1. m-HfO2, nearest-neighbor In_Hf–H_i pair, net spin 1 μB at charge -1 and 0 μB at charge -2, in a metastable form at charge -1: HSE06 (remark: one charge is never the lowest (negative U); the pair isn't bound at some charges; such energies were too low in their lab check) vertical photoluminescence energy for electron capture at charge -1 0.61 eV, vertical defect-to-conduction-band transition energy, initial charge -2 4.49 eV
2. (11-20)-oriented 4H-SiC with its surface capped by H atoms, reaction SiH4(g) + H* → SiH3* + H2(g) (exchange with a surface group; the molecule's Si atom gives one of its own H atoms to the leaving group, and takes the surface's) at a surface Si atom, 1.07 nm² cell: HSE06-D3(BJ)//r²SCAN+rVV10 with a ωB97M-V cluster correction (remark: not checked against measurements; the saddle covers only part of the step) barrier height ΔE‡ referenced to the adsorbed reactant state 2.52 eV, transition state energy ETS referenced to the non-interacting reactants 2.27 eV, reverse activation barrier Ea,r with respect to the adsorbed products 2.09 eV, overall ΔE‡ including the desorption step (greatest rise from any state to any that follows it) 2.52 eV
3. short-circuited TiN(111)/Hf0.5Zr0.5O2(001)/TiN(111) capacitor with a polar Pca2_1 film and Ti-terminated electrodes, 8 cation planes thick, ordered alloy, rock-salt TiN strained to fit the film, single domain, polarization counted from cubic fluorite, with Ge in place of all the outermost cations at its top interface: PBEsol on r²SCAN+rVV10 geometries (remark: not checked against measurements; an interface reacted; such voltages were far off in lab checks, mostly with the wrong sign) Vbi at D = 0 (top electron barrier minus bottom) 1.39 V
4. OH⁻-induced splitting of the Si–N bond of the water-solvated silicon nitride cluster SiF3-NHSi(NH2)3, 3 further explicit waters, etchant at 1 mol/L, associative path: LC-ωPBE-D3(BJ)/SMD//B3LYP-D4 (remark: this method missed its lab check) Gibbs free energy of the fourth transition state (Si-N bond cleavage) relative to the separated reactants at 25 °C -25.2 kJ mol⁻¹, relative Gibbs energy of the post-reaction complex (25 °C, separated reactants as zero) -85.6 kJ mol⁻¹
5. Ba/Ta co-substituted Pca2₁ HfO2 (Ba on 3.12% of cation sites, Ta on 6.25% of cation sites), stress-free, one quasi-random Hf29Ta2BaO64 cell, uniform polarization reversal through the tetragonal structure: LDA (remark: not checked against measurements) barrier height for polarization switching 65.8 meV per formula unit, ΔE(reversed − initial), same dopant site occupancy -6.8 meV per formula unit, spontaneous polarisation along c, taken as half the switched charge 56.8 μC cm⁻²
6. C [Fd-3m], vanadium (V, which isn't a vacancy) on C's site, charge -1, spin 1, about Td symmetry, nucleus: C with 4 C at 1.49 to 1.56 Å, 2.57 Å from the atom with the most spin, mean of 12 alike: r²SCAN on HSE06 geometries spin density integrated over the atom's Voronoi cell 0.019 electrons
7. gas-phase protolysis Rh(EtCp)(chd) + N2H4 → Rh(NH2NH)(chd) + EtCpH, EtCpH: 1-ethylcyclopentadiene, chd: 1,3-cyclohexadiene: transition-state theory with Eckart tunneling on r²SCAN-D4//ωB97X-D3(BJ) (remark: the same calculation in ωB97M-V missed its lab check on rates) log10 of the high-pressure-limit rate constant (cm³ molecule⁻¹ s⁻¹) at 100 °C -33.0, log10 of the high-pressure-limit rate constant (cm³ molecule⁻¹ s⁻¹) at 200 °C -29.1, log10 of the high-pressure-limit rate constant (cm³ molecule⁻¹ s⁻¹) at 300 °C -26.5, log10 of the high-pressure-limit rate constant (cm³ molecule⁻¹ s⁻¹) at 400 °C -24.7
8. In-Ga-Zn oxide (amorphous, 4:1:1 metal atomic ratio), In atom (neighbours O at 2.04, 2.06, 2.20, 2.25, 2.43 and 2.45 Å; nearest metal Zn at 2.94 Å; 5.48 Å from the defect) at an O vacancy with one H 4.0 Å away (charge 0; as H on metal; the missing O was bonded to 3 In and 1 Ga; the metals nearest to the vacant site are In at 1.8 Å, In at 1.9 Å, In at 2.5 Å, In at 3.3 Å and In at 3.4 Å): r²SCAN (remark: a learned potential made the glass; it may ionize in a larger cell; this form is never the stable one in HSE06) atomic s spin population ρs in the PAW sphere 0.002 electrons, p-projected spin density integrated over the atomic PAW sphere 0.001 electrons, on-site d spin population (PAW sphere) 0.001 electrons
9. ZrF4 adsorbed on Al-terminated D023-ZrAl3(110): RPBE//rev-vdW-DF2 (remark: the same calculation in rev-vdW-DF2 missed its lab check on binding energies) ΔG of adsorption at 200 °C and a pressure of 10 Pa, harmonic adsorbate model 0.31 eV, ΔG of adsorption at 300 °C and a pressure of 10 Pa, harmonic adsorbate model 0.59 eV, ΔG of adsorption at 400 °C and a pressure of 10 Pa, harmonic adsorbate model 0.86 eV
10. Mo [Im-3m], B-F pair (interstitial B and F off-centre on a vacant Mo site), 108-site supercell, 3.09 Å apart, sharing 2 host neighbours, B beside 6 Mo, F beside 5 Mo: r²SCAN off-center displacement of F 1.09 Å
11. MgO [Fm-3m], Ni_Mg defect, charge +1, spin 1/2, about D4h symmetry: PBEsol on HSE06 geometries total spin-up minus spin-down population of the Mg atoms 0.01 electrons, total spin-up minus spin-down population of the Ni atoms 0.73 electrons, total spin-up minus spin-down population of the O atoms 0.25 electrons
12. S diffusion along the (11-24)[1-100] symmetric tilt grain boundary in hcp Ru: r²SCAN (remark: this method missed its lab check) ΔE_seg (reference: most stable solute site in bulk Ru, negative = segregation favored) -2.37 eV
13. Al2SbAs [P-4m2], C_Al defect, an ordered alloy: DD-RSH-CAM (remark: this method missed its lab check on levels) luminescence band width at room temperature for capture of a hole by the defect with charge 0 0.23 eV
14. extra H atom at an interstitial site near the amorphous La2O3/amorphous SiO2 interface, 3.0 Å into the amorphous La2O3 from interface 2, bonded to 1 La + 1 O at charge +1, bonded to 3 La at charge -1: HISS (remark: one site in one model; its depth differs with its charge; the same calculation in HSE06 missed its lab check) (+1/-1) charge transition level above the a-La2O3 VBM 3.70 eV
15. N replacing O near the interface of an amorphous Al2O3 layer on amorphous InGa3Zn2O8, 1.2 Å into the amorphous Al2O3 from interface 1, at a site bonded to 2 Al + 1 Ga: HISS (remark: one site in one model; a metastable level in HSE06; not converged with the cell's size; the same calculation in HSE06 missed its lab check) (+2/+1) charge transition level above the a-InGa3Zn2O8 VBM 2.04 eV
16. cubic Y2O3 [Ia-3], Ge on Y's site next to Hf on Y's site, charge 0, on the Y site with 6 O at 2.28 Å and the Y site with 6 O at 2.25 to 2.33 Å: r²SCAN (remark: such values missed their lab check, which had only other elements) Y 3d initial-state CLS (binding-energy scale, perfect-crystal reference) of one atom at a distance of 2.9 Å from the defect centre 0.28 eV, Y 3d initial-state CLS (binding-energy scale, perfect-crystal reference) of one atom at a distance of 3.4 Å from the defect centre 0.00 eV, Y 3d initial-state CLS (binding-energy scale, perfect-crystal reference) of one atom at a distance of 4.4 Å from the defect centre -0.23 eV, Y 3d initial-state CLS (binding-energy scale, perfect-crystal reference) of one atom at a distance of 4.5 Å from the defect centre -0.03 eV, Y 3d initial-state CLS (binding-energy scale, perfect-crystal reference) of one atom at a distance of 4.6 Å from the defect centre -0.23 eV, Y 3d initial-state CLS (binding-energy scale, perfect-crystal reference) of one atom at a distance of 5.2 Å from the defect centre 0.05 eV
17. amorphous SiO2 on amorphous InGaZnO4, Si atom (bonded to 3 O at 1.58 to 1.69 Å and 1 Si at 2.39 Å; 1.4 Å from the defect's centre; 2.0 Å into the amorphous SiO2 from the interface) at an O vacancy (charge 0; 3.2 Å into the amorphous SiO2 from the interface) in a stack: HSE06 ΔSCF (remark: atoms' shifts narrowly missed their lab check; one small model of the interface; the frozen core made Si's shifts 12% too large in test molecules) EB − ⟨EB⟩ for Si 2p (average taken inside the amorphous SiO2 without the defect) -1.44 eV
18. cubic GaAs, nearest-neighbor Be_Ga–Ga_As pair, charge -1, C3v symmetry, atom: the defect's Be, with 3 As as neighbours: r²SCAN highest single-atom vibrational wavenumber with all other atoms frozen 531 1/cm, Einstein wavenumber along the intermediate principal axis (all other atoms fixed) 531 1/cm, Einstein wavenumber along the softest principal axis (all other atoms fixed) 289 1/cm
19. anatase (TiO2), Hf interstitial migration, path: the lowest for long-range travel, charge +4: HSE06 (remark: not checked against measurements) migration barrier Em 2.12 eV, migration volume (positive if pressure raises the barrier) -2.8 Å3, dE_m/dε for in-plane biaxial strain, (001) plane (ε > 0 in tension) 17 meV/%, lower limit over orientations of the slope of hopping barrier versus tensile strain, uniaxial loading along [100] -105 meV/%, max. dE_m/dε over orientations (uniaxial stress ∥ [100], tensile ε > 0) 119 meV/%
20. ZrN [Fm-3m], C substituting for N at the cation-centred (111) coherent twin boundary: RPBE on r²SCAN geometries (remark: not checked against measurements; the reference site may not be converged) E_seg at the site nearest the fault plane, negative for binding 0.067 eV, minimum segregation energy among sites near the fault, negative if attractive -0.035 eV
21. In-Ga-Zn oxide (amorphous, 1:4:1 metal atomic ratio), O atom (bonded to 1 In and 2 Ga; 3.67 Å from the defect) at interstitial H (charge -1; as H on metal; nearest metals Ga at 1.8 Å, In at 1.9 Å, Ga at 2.8 Å, Ga at 3.0 Å and Zn at 3.2 Å): HSE06 on r²SCAN geometries (remark: such values missed their lab check; a learned potential made the glass; usually not the lowest form at this charge) ¹⁷O quadrupolar coupling constant C_Q 5.62 MHz
22. SiClF3 adsorbed on Si-terminated tetragonal WSi2(112) precovered with 9.6 F per nm², 1.24 nm² cell: RPBE//rev-vdW-DF2 (remark: the same calculation in rev-vdW-DF2 missed its lab check on clean surfaces; the surface itself rearranges; may include a further rebuilding of the surface) chemisorption or physisorption energy (negative if bound) 0.10 eV, adsorption energy penalty vs. the clean surface (positive = weaker binding) -0.02 eV
23. amorphous carbon-doped silicon oxide (SiCOH) with a methyl/Si molar ratio of unity (represented by Si22C22O33H66), one Kr atom, at one cell's lowest site, centred 2.14 Å from the nearest atom of the undisturbed glass, closest contact Kr to H 2.91 Å: PBE0-D3(BJ) on r²SCAN+rVV10 geometries (remark: not checked against measurements; the glass is a bond-switching model) solution energy (relative to the free gas, negative if bound) -0.20 eV
24. In-Ga-Zn oxide (amorphous, 2:1:3 metal atomic ratio), In atom (with a share of the trapped electrons; neighbours O at 2.08, 2.21, 2.22 and 2.32 Å; nearest metal Zn at 2.71 Å; 2.45 Å from the defect) at an O vacancy holding one H (charge -1; as H on metal; the missing O was bonded to 2 In and 1 Ga; nearest metals Ga at 2.0 Å, In at 2.4 Å, In at 2.4 Å, Zn at 3.1 Å and Ga at 3.1 Å): r²SCAN (remark: a learned potential made the glass; it may ionize in a larger cell; metals trap two of the electrons, and in HSE06 such forms are almost never as stable as charge +1; includes a lasting rearrangement of the glass) number of s electrons gained within the atom's sphere on introducing the defect 0.11